Computed values

1. gas-phase dissociation CH2tBu → CH3C(CH)(CH3)2 + H, parent molecule: neopentyl radical: CCSD(T)//ωB97X-D3(BJ) (remark: not checked against measurements; a ground state's spin is unsure) energy required to break the bond at T = 0 K 4.60 eV
2. clean monoclinic HfO2(-111) surface, Cl atom (in Cl2Hf; bonded to Hf, and to Hf of the surface) of the adsorbed product of the step HfCl3* → HfCl2* + Cl* (earlier: HfCl4 dissociates at its bond to Cl), areal coverage of 0.76 per square nanometer: r2SCAN+rVV10 (remark: the product may have lower forms) r(Cl-Hf) 2.53 Å, bond length between adsorbate Cl and surface Hf 2.70 Å, Δz above the uppermost heavy atom of the adsorbate-free surface 1.5 Å